hybrid DFT (HSE06) gives hexagonal Hf3Ru3Ge2Si in P-62m a formation energy from the elements of -1.00 eV atom⁻¹.
DFT (LDA) gives trigonal ordered Na0.5Li0.5BeP in P-3m1 (remark: doubtful: it includes the strain energy of another functional's geometry) a formation energy from the elements of -0.52 eV atom⁻¹.
rSCAN gives monoclinic Cs2AgCoI2Cl4 in C2/m (remark: doubtful: it includes the strain energy of another functional's geometry) a formation energy from the elements of -1.24 eV atom⁻¹.
DFT-PBEsol gives trigonal Mg2Zn4SSe5 in P3m1 a formation energy from the elements of -0.85 eV atom⁻¹.
DFT (r2SCAN) predicts that tetragonal Sc2Pd12BiSb in I4/mmm has a formation energy from the elements of -0.59 eV atom⁻¹.
mBEEF predicts that monoclinic ordered Hf0.5Ti0.5NiSi0.25Ge0.75 in Cm (remark: doubtful: it includes the strain energy of another functional's geometry) has a formation energy from the elements of -0.79 eV atom⁻¹.
DFT-PBEsol gives La2NiTiO6 in P21/c a formation energy from the elements of -2.92 eV atom⁻¹.
PET-MAD-S 1.6 (machine-learned potential) gives NbMo3 in R-3m a formation energy from the elements of -0.04 eV atom⁻¹.